Simulation summary

With r²SCAN, we obtain for Co2RhIr2 in P-3m1 an average Bader volume of Co of 10.8 Å3, an average Bader volume of Rh of 13.1 Å3 and an average Bader volume of Ir of 15.0 Å3.

Calculations on Pd4Pt5Zn in P4/mmm with r²SCAN yield an average Bader volume of Pd of 14.0 Å3, an average Bader volume of Pt of 16.6 Å3 and an average Bader volume of Zn of 9.8 Å3.

With r²SCAN, we obtain for La3Ag4Zn4 in Immm an average Bader volume of La of 24.0 Å3, an average Bader volume of Ag of 24.0 Å3 and an average Bader volume of Zn of 20.1 Å3.

Calculations on MnNi2Rh in I-4m2 with r²SCAN yield an average Bader volume of Mn of 10.0 Å3, an average Bader volume of Ni of 11.3 Å3 and an average Bader volume of Rh of 15.6 Å3.

Calculations on Ba2SbTeSe5 in Cmc21 with r2SCAN+rVV10 yield an average Bader volume of Ba of 28.0 Å3, an average Bader volume of Sb of 23.4 Å3, an average Bader volume of Te of 30.1 Å3 and an average Bader volume of Se of 34.3 Å3.

With r2SCAN+rVV10, we obtain for Na2SmTbSe4 in P2/m an average Bader volume of Na of 9.5 Å3, an average Bader volume of Sm of 18.3 Å3, an average Bader volume of Tb of 16.9 Å3 and an average Bader volume of Se of 37.8 Å3.

With r²SCAN, we obtain for Pr4MgCo in F-43m an average Bader volume of Pr of 29.7 Å3, an average Bader volume of Mg of 28.9 Å3 and an average Bader volume of Co of 26.7 Å3.

With r²SCAN, we obtain for Sr2Ca7 in P-31m an average Bader volume of Sr of 35.2 Å3 and an average Bader volume of Ca of 49.0 Å3.